Calculated properties

formula & space group & method & remark & surface energy [J m-2] \\
\hline
(2 2 1) BiCsHg3 surface & Cmcm & r2SCAN+rVV10 & perhaps lowered by a distortion & 0.43 \\
(0 0 1) AlCl6Tl3 surface & Cmc21 & r2SCAN+rVV10 & - & 0.16 \\